{"formula": "Hf-Au-Ga compound HfAuGa", "sg": "P-6m2", "case": "(11-20) face, film 4.5 angstroms in thickness", "xc": "PBE", "work function [eV]": 4.59}
{"formula": "alpha-GeSe", "case": "2D form, 1 layer thick", "xc": "rev-vdW-DF2", "remark": "doubtful", "cleavage energy Ecl [J/m2]": 0.46}
{"formula": "rhodium boride RhB", "sg": "P6_3/mmc", "xc": "PBEsol", "V/N [Å3/atom]": 10.0}
{"formula": "BeOs2Si", "sg": "Fm-3m", "case": "(110) surface, 6.1 Å film", "xc": "PBEsol", "average nearest-neighbour interatomic distance [Å]": 2.438, "film thickness t from the outermost nuclear positions [Å]": 4.135, "minimum nearest-neighbour distance [Å]": 2.399}
{"formula": "strontium zirconium tin oxide Sr2ZrSnO6", "sg": "P4/mmm", "xc": "PBEsol", "unit-cell parameter a [Å]": 4.107, "c [Å]": 8.145, "ρ [g/cm3]": 5.817, "average nearest-neighbour interatomic distance [Å]": 2.204, "Sr–neighbour distance averaged over the 12 closest atoms [Å]": 2.896}
{"formula": "gallium phosphide GaP", "sg": "R-3m", "case": "neutral F interstitial defect, supercell of 28 atoms", "xc": "PBEsol", "largest host-atom relaxation distance [Å]": 0.665}
{"formula": "ordered W0.5Mo0.5Te2", "sg": "Pm", "case": "2D form, 1 layer thick", "xc": "LDA", "density of electronic states g(E) within roughly 0.2 eV on either side of the Fermi level [states/eV per atom]": 0.202}
{"formula": "thallium yttrium sulfide TlYS2", "sg": "R-3m", "case": "(11-20) face, film 7.9 angstroms in thickness", "xc": "PBEsol", "surface formation energy [J/m2]": 0.69}
{"formula": "PtCu4", "sg": "R-3m", "xc": "MEAM (force field)", "lowest Γ-point phonon frequency excluding acoustic modes (imaginary reported as negative) [1/cm]": 51.81}
{"formula": "CaMg5Te6", "sg": "Cm", "xc": "PBEsol", "theoretical maximum bandgap in the neighbourhood of the Fermi energy [eV]": 2.294, "theoretical ε(lowest unoccupied) − ε(highest occupied) [eV]": 2.294}
{"formula": "CoNi3Si4", "sg": "Pm", "case": "Al substituting for Ni (site 2 of 3), under +2% of biaxial strain in the (100) plane (on the ordered crystal's own axes), 8.33% Al", "xc": "PBE", "density of electronic states g(E) within roughly 0.4 eV on either side of the Fermi level [states/eV per atom]": 0.330}
{"formula": "HfSiO4", "sg": "I41/amd", "case": "neutral Si vacancy, 36-atom cell", "xc": "r2SCAN+D3(BJ)", "M_tot per cell [μB]": 4, "maximum site-projected spin moment [μB]": 0.813}
{"formula": "delafossite InAgO2", "sg": "R-3m", "case": "neutral antisite Ag on the In sublattice, supercell of 28 atoms", "xc": "PBE", "average outward relaxation of the first-neighbor shell around the defect [Å]": 0.034, "largest host-atom relaxation distance [Å]": 0.034}
{"formula": "Ta-W compound TaW", "sg": "Cmmm", "case": "(010) face, film 13.9 angstroms in thickness", "xc": "PBE", "work function [eV]": 4.78}
{"formula": "diamond-cubic Ge", "sg": "Fd-3m", "case": "neutral Ge vacancy, 32-atom cell", "xc": "PBE", "density of electronic states g(E) within roughly 0.4 eV on either side of the Fermi level [states/eV per atom]": 0.232}
{"formula": "nickel zinc germanide Ni2ZnGe", "sg": "Fm-3m", "xc": "PBEsol", "density of electronic states g(E) within roughly 0.4 eV on either side of the Fermi level [states/eV per atom]": 0.505}
{"formula": "Mg4AsBr3Cl2", "sg": "P-62m", "case": "Cu substituting for Mg (next to 2 As and 3 Br), 25% Cu", "xc": "HSE06", "theoretical ε(lowest unoccupied) − ε(highest occupied) [eV]": 0.000}
{"formula": "aluminum indium gallium sulfide AlInGa2S6", "sg": "R3", "xc": "PBEsol", "bulk modulus K [GPa]": 94}
{"formula": "antiferrodistortive TiSrO3", "case": "neutral O vacancy (6-fold site), 40-atom supercell, elemental reference states", "xc": "MACE-MPA-0 (machine-learned potential)", "formation energy E_f [eV]": 4.76}
{"formula": "CsCl-type CuPd (110)", "case": "film 10.5 angstroms in thickness", "xc": "r2SCAN", "remark": "doubtful", "density of electronic states g(E) within roughly 0.2 eV on either side of the Fermi level [states/eV per atom]": 0.622}
{"formula": "ordered Mg0.25Cd0.75O", "sg": "Pm", "xc": "HSE06@PBE", "theoretical band gap [eV]": 1.62}
{"formula": "indium aluminum nitride In2AlN3", "sg": "Imm2", "case": "(010) face, film 15.2 angstroms in thickness", "xc": "PBE", "theoretical direct band gap [eV]": 0.729}
{"formula": "NaLaOSe", "sg": "R3m", "xc": "PBE", "lowest Γ-point phonon frequency excluding acoustic modes (imaginary reported as negative) [1/cm]": 94.63}
{"formula": "titanium antimonide TiSb2", "sg": "I4/mcm", "xc": "r2SCAN", "remark": "doubtful: the average over energy may be far from the value at the Fermi level itself, and can even change the other way", "density of electronic states g(E) within roughly 0.4 eV on either side of the Fermi level [states/eV per atom]": 0.379}